crystal, space group, system, method, result
hexagonal tricobalt nitride, -, -0.5% (11-20) biaxial strain, PBEsol, N(E) within ~0.2 eV of EF 1.202 states/eV per atom; spin polarisation in the vicinity of the Fermi level -41.98 %; maximum spin magnetic moment on a single atom 0.833 μ_B; E_strain 0.543 meV/atom; mean in-plane stress (negative in compression) -1.966 GPa
intermetallic Ti2W7, "P-3m1, No. 164", +2.4% strain applied along the [1-100] axis, r2SCAN, N(E) within ~0.2 eV of EF 0.676 states/eV per atom; E_strain 5.394 meV/atom; uniaxial stress (tension positive) 4.785 GPa
intermetallic IrNi5, "C2/m, No. 12", -, PBEsol, N(E) within ~0.2 eV of EF 1.753 states/eV per atom; spin polarisation in the vicinity of the Fermi level -31.54 %; maximum spin magnetic moment on a single atom 0.566 μ_B
W2TiS2Se4, "P3m1, No. 156", "-3.6% strain along the [11-20] axis, no transverse cell relaxation", r2SCAN+D3(BJ), N(E) within ~0.2 eV of EF 0.207 states/eV per atom; E_strain 16.98 meV/atom; uniaxial stress (tension positive) -7.551 GPa
zirconium molybdenum carbide ZrMo2C2, "Immm, No. 71", -, r2SCAN+SOC, N(E) within ~0.2 eV of EF 0.549 states/eV per atom
ReAl, Pm-3m, -, LDA, N(E) within ~0.2 eV of EF 0.997 states/eV per atom; average Fermi velocity 5.866 10⁵ m/s
lutetium palladium boride LuPd3B, "Pm-3m, No. 221", -, r2SCAN, N(E) within ~0.2 eV of EF 0.513 states/eV per atom
Hf5Zn2Al, I4/mmm, -, r2SCAN+SOC, N(E) within ~0.2 eV of EF 0.852 states/eV per atom
Fe7Al, I4/mmm, "+3.6% biaxial strain in the (001) plane, other dimensions held", LDA, N(E) within ~0.2 eV of EF 1.153 states/eV per atom; spin polarisation in the vicinity of the Fermi level 15.68 %; maximum spin magnetic moment on a single atom 2.277 μ_B; E_MAE (easy axis > 0) -0.019 meV/atom; Ku -0.264 MJ/m³; M_orb for the most magnetic atomic species 0.050 μ_B
W2Co3Al3, P4mm, on the lattice of Ti2Co3Al3, AM05, N(E) within ~0.2 eV of EF 0.835 states/eV per atom
NiAs-type BeTe, P63/mmc, -, rSCAN, N(E) within ~0.2 eV of EF 0.143 states/eV per atom
D022 niobium trialuminide, "I4/mmm, No. 139", +2% (110) biaxial strain, HISS, N(E) within ~0.2 eV of EF 0.118 states/eV per atom; E_strain 13.72 meV/atom; mean in-plane stress (negative in compression) 6.740 GPa